Simulation summary

VOF3 (space group P21/c) by PBE+D3(BJ) -> distance from vanadium to the closest atom in its first coordination shell 1.572 Å, longest V–neighbour distance in the first coordination sphere 1.881 Å
TaVMoSi6 (space group P2) by DFT (PBE) -> distance from vanadium to the closest atom in its first coordination shell 2.518 Å, longest V–neighbour distance in the first coordination sphere 2.781 Å
monoclinic V₂TiWO₈ (space group No. 10) by DFT (PBE) -> distance from vanadium to the closest atom in its first coordination shell 1.904 Å, longest V–neighbour distance in the first coordination sphere 2.030 Å
TiVO4 (space group Pc) by DFT (PBE) -> distance from vanadium to the closest atom in its first coordination shell 1.839 Å, longest V–neighbour distance in the first coordination sphere 2.039 Å